Calculated properties

V2Pd8NiRu (space group C2/m), +2.4% uniaxial strain along [010] | PET-OMat-S (machine-learned potential) | volume: 14.5 Å3/atom